Calculated properties

With r2SCAN+rVV10 on r2SCAN geometries, we obtain for interstitial Ir in amorphous Y2O3 (charge +3, Fermi level at the gap centre, ⟨lowest-energy site⟩ averaged over the simulation cells) (remark: not checked against measurements; a learned potential made the glass; the glass settled further in some cells) a solution energy (against bulk Ir) of 2.90 eV and a solution energy (against a free Ir atom) of -4.68 eV.
Calculations on the V_Ir–I complex in tetragonal iridium(IV) oxide (IrO2) [P42/mnm] (I neighboring 6 O, incl. Ir vacancy formation, μ_I from HI with H2 as product, μ_Ir from pure Ir) with r2SCAN+rVV10 on rescaled r2SCAN geometries (remark: not checked against measurements) yield a solution energy (without zero-point energy) of 3.79 eV and a solution energy (with zero-point energy from r2SCAN) of 3.81 eV.
With r2SCAN meta-GGA, we obtain for Cl trapped at a vacancy of P in MoP [P-6m2] (Cl next to 6 Mo and 2 P, including the vacancy's formation, Cl taken from HCl with release of H2, removed P referred to the pure element) (remark: not checked against measurements) a solution energy (without zero-point energy) of 4.01 eV and a solution energy (with zero-point energy) of 4.02 eV.
Calculations on Na_Ti in tetragonal TiTaN2 [I41/amd] (alloy with an ordered atomic arrangement) with optB86b-vdW on r2SCAN geometries (remark: not checked against measurements) yield a solution energy (against bulk Na and bulk Ti) of 1.96 eV.
With r2SCAN meta-GGA, we obtain for Hf on Ta's site in Ta2C [P-3m1] (rich limits set by the pure elements or spontaneous vacancies, ignoring other compounds) (remark: not checked against measurements) a solution energy (Ta-rich, Hf from bulk Hf) of -0.09 eV and a solution energy (C-rich, Hf from bulk Hf) of -1.19 eV.
With PBEsol on r2SCAN geometries, we obtain for Ir_Nb in hexagonal niobium disilicide (NbSi2) [P6222] (chemical-potential range limited by precipitation of the pure elements or by vacancies forming spontaneously, without other compounds as competing phases) (remark: not checked against measurements) a solution energy (Nb-rich, Ir from bulk Ir) of 1.19 eV and a solution energy (Si-rich, Ir from bulk Ir) of -0.79 eV.
Calculations on interstitial Co in amorphous TiSi2O6 (charge +2, Fermi level at the gap centre, ⟨lowest-energy site⟩ averaged over the simulation cells) with r2SCAN+rVV10 on r2SCAN geometries (remark: not checked against measurements; a learned potential made the glass; the glass settled further in some cells) yield a solution energy (against bulk Co) of 0.05 eV and a solution energy (against a free Co atom) of -4.84 eV.
With HSE06 on r2SCAN geometries, we obtain for Pb interstitial in hydrogenated amorphous silicon nitride (a-SiN:H, 20 at.% H) (charge +3, Fermi level at the gap centre, ⟨lowest-energy site⟩ averaged over the simulation cells) (remark: not checked against measurements; the glass is a bond-switching model; charge or spin leaves the guest in some cells; the guest binds to a flaw of the glass in some cells; this method may prefer other sites) a solution energy (against a free Pb atom) of 1.96 eV.
Calculations on Hf_Si in orthorhombic zirconium disilicide (ZrSi2) [Cmcm] (most favorable crystallographically distinct site, rich conditions limited only by the pure elements or spontaneous vacancies, no other intermetallics or compounds included) with optB86b-vdW on r2SCAN geometries (remark: not checked against measurements) yield a solution energy (Zr-rich, Hf from bulk Hf) of 0.25 eV and a solution energy (Si-rich, Hf from bulk Hf) of 1.26 eV.
Calculations on one Xe atom in amorphous SiBCN with 8% H (modelled as Si28B24N54C8H10) (at one cell's lowest site, centred 3.05 Å from the nearest atom of the undisturbed glass, closest contact Xe to N 3.22 Å) with PBE0-D3(BJ) on r2SCAN+rVV10 geometries (remark: not checked against measurements; the glass is a bond-switching model; bonds of the glass change; counted from a lower form of the glass) yield a solution energy (from the free gas, negative if bound) of -0.30 eV.
With PBE0-D3(BJ) on r2SCAN+rVV10 geometries, we obtain for one N2 molecule in glassy Y2Si2O7 (at the minimum-energy site of one simulation cell, centre 2.39 Å from the closest atom of the guest-free glass, closest contact N···O = 2.54 Å) (remark: not checked against measurements; a learned potential made the glass) a solution energy (from the free gas, negative if bound) of 0.64 eV.
With RPBE on r2SCAN geometries, we obtain for Au_i in hexagonal vanadium aluminium carbide (V2AlC) [P63/mmc] (remark: not checked against measurements) a solution energy (against bulk Au) of 2.89 eV.
Calculations on interstitial Au in amorphous Ta2N (largest interstitial voids as initial sites, relaxed, arithmetic mean over sites) with PBEsol on r2SCAN geometries (remark: not checked against measurements; a learned potential made the glass; an estimate, as the glass settled further at some sites) yield a solution energy (against bulk Au) of 0.42 eV.
Calculations on an isolated Ir atom dissolved in a-SiO2 (OH:Si = 1:6) (charge +3, Fermi level at the gap centre, ⟨lowest-energy site⟩ averaged over the simulation cells) with DD-PBE0 on r2SCAN geometries (remark: not checked against measurements; the glass is a bond-switching model) yield a solution energy (against a free Ir atom) of 2.40 eV.
Calculations on Ti on Si's site in Ni3Si [Pm-3m] with RPBE on r2SCAN geometries (remark: not checked against measurements) yield a solution energy (against bulk Ti and bulk Si) of 0.09 eV.
Calculations on interstitial Co in amorphous GeO2 (charge +3, Fermi level at the gap centre, ⟨lowest-energy site⟩ averaged over the simulation cells) with HSE06 on r2SCAN geometries (remark: not checked against measurements; a learned potential made the glass) yield a solution energy (against a free Co atom) of -1.68 eV.